First-principles data

r2SCAN+rVV10 predicts that an O atom (in C2H7O3Si; bonded to 2 O) of the adsorbed product of the step O-SiHMe2* + O3 → O-SiMe2(OOOH)* (earlier: SiH2Me2 binds at O-H and loses H as H2) on α-cristobalite SiO2(101) with 4.9 Q³ silanols/nm² (adsorbed at an areal density of 0.61/nm²) (remark: the product may have lower forms) has a smallest bond length d(O–O) of 1.42 angstrom, a longest O–O bond length of 1.45 angstrom and a vertical distance above the highest heavy atom of the adsorbate-free surface of 2.4 angstrom.